Calculated properties

Q: What does MACE-MPA-0 (machine-learned potential) give for Mn3FeNi2 (P4/mmm, tetragonal)?
A: The single-crystal elastic constant C44 is 127.5 GPa and the νH is 0.304.

Task: estimate the PET-OMat-S (machine-learned potential) result for Ag2Ni5 (I4/mmm, tetragonal).
Answer: single-crystal elastic constant C44 71.96 GPa, νH 0.360, polycrystalline longitudinal sound velocity 4.743 km s⁻¹, S-wave velocity of the polycrystalline material 2.220 km s⁻¹ and θD from the mean sound velocity 318.8 K

Task: estimate the r²SCAN result for ordered Cd0.25Hg0.75S (R3m, rhombohedral).
Answer: single-crystal elastic constant C44 13.09 GPa, νH 0.382, polycrystalline longitudinal sound velocity 3.439 km s⁻¹, S-wave velocity of the polycrystalline material 1.503 km s⁻¹ and θD from the mean sound velocity 170.5 K

Q: What does PET-OMAD-S (machine-learned potential) give for Au2AgSn4 (R-3m, rhombohedral)?
A: The single-crystal elastic constant C44 is 15.22 GPa, the νH is 0.407, the polycrystalline longitudinal sound velocity is 3.051 km s⁻¹, the S-wave velocity of the polycrystalline material is 1.207 km s⁻¹ and the θD from the mean sound velocity is 142.3 K.

In the lab, CuInS2 (chalcopyrite, I-42d) shows a Debye temperature of 264 K.
Task: estimate the GGA-PBEsol result for CuAu-ordered CuInS2 (P-4m2).
Answer: single-crystal elastic constant C44 35.53 GPa, νH 0.345, polycrystalline longitudinal sound velocity 4.796 km s⁻¹, S-wave velocity of the polycrystalline material 2.332 km s⁻¹ and θD from the mean sound velocity 283.6 K

Q: What does PET-OMat-S (machine-learned potential) give for Be2Hg3Se2Te3 (R3m)?
A: The single-crystal elastic constant C44 is 17.27 GPa, the νH is 0.343, the polycrystalline longitudinal sound velocity is 3.003 km s⁻¹, the S-wave velocity of the polycrystalline material is 1.470 km s⁻¹ and the θD from the mean sound velocity is 160.8 K.

Task: estimate the PET-OMat-S (machine-learned potential) result for YCrPt6 (P4/mmm, tetragonal).
Answer: single-crystal elastic constant C44 90.46 GPa, νH 0.319, polycrystalline longitudinal sound velocity 4.035 km s⁻¹, S-wave velocity of the polycrystalline material 2.083 km s⁻¹ and θD from the mean sound velocity 274.0 K

Task: estimate the PET-OMat-S (machine-learned potential) result for TiCo2PdSi5 (P3m1, trigonal).
Answer: single-crystal elastic constant C44 60.30 GPa, νH 0.361, polycrystalline longitudinal sound velocity 6.317 km s⁻¹, S-wave velocity of the polycrystalline material 2.950 km s⁻¹ and θD from the mean sound velocity 407.1 K

Q: What does PET-OMat-S (machine-learned potential) give for CoPdAu2In (P3m1, trigonal)?
A: The single-crystal elastic constant C44 is 25.15 GPa, the νH is 0.412, the polycrystalline longitudinal sound velocity is 3.314 km s⁻¹, the S-wave velocity of the polycrystalline material is 1.280 km s⁻¹ and the θD from the mean sound velocity is 163.1 K.

Q: What does SevenNet-0 (machine-learned potential) give for TaMoCo6 (I4mm, tetragonal)?
A: The single-crystal elastic constant C44 is 86.70 GPa, the νH is 0.386, the polycrystalline longitudinal sound velocity is 5.422 km s⁻¹, the S-wave velocity of the polycrystalline material is 2.333 km s⁻¹ and the θD from the mean sound velocity is 343.8 K.

Q: What does PET-OMat-S (machine-learned potential) give for Mg2NiCu3 (R-3m, rhombohedral)?
A: The single-crystal elastic constant C44 is 40.17 GPa, the νH is 0.305, the polycrystalline longitudinal sound velocity is 5.216 km s⁻¹, the S-wave velocity of the polycrystalline material is 2.761 km s⁻¹ and the θD from the mean sound velocity is 380.9 K.

Q: What does GGA-PBEsol give for La2Zn5Al3 (P-4m2, tetragonal)?
A: The single-crystal elastic constant C44 is 55.46 GPa, the νH is 0.275, the polycrystalline longitudinal sound velocity is 4.765 km s⁻¹, the S-wave velocity of the polycrystalline material is 2.655 km s⁻¹ and the θD from the mean sound velocity is 327.6 K.

Task: estimate the SevenNet-l3i5 (machine-learned potential) result for ordered ZnSn0.5Ge0.5O3 (R3, rhombohedral).
Answer: single-crystal elastic constant C44 71.92 GPa, νH 0.307, polycrystalline longitudinal sound velocity 6.665 km s⁻¹, S-wave velocity of the polycrystalline material 3.517 km s⁻¹ and θD from the mean sound velocity 528.7 K

Q: What does r²SCAN give for YBr3 (P63/m) (remark: doubtful: it relaxed to a cell whose proportions differ from the given one's by over 8%)?
A: The single-crystal elastic constant C44 is 12.07 GPa.

Task: estimate the GGA-PBEsol result for NbFe4Co (F-43m).
Answer: single-crystal elastic constant C44 132.7 GPa, maximum local spin moment 1.609 μ_B, νH 0.285, polycrystalline longitudinal sound velocity 6.467 km s⁻¹, S-wave velocity of the polycrystalline material 3.544 km s⁻¹ and θD from the mean sound velocity 517.5 K

Task: estimate the SevenNet-l3i5 (machine-learned potential) result for Na2InBO4 (I-4).
Answer: single-crystal elastic constant C44 56.39 GPa, νH 0.332, polycrystalline longitudinal sound velocity 5.569 km s⁻¹, S-wave velocity of the polycrystalline material 2.796 km s⁻¹ and θD from the mean sound velocity 404.2 K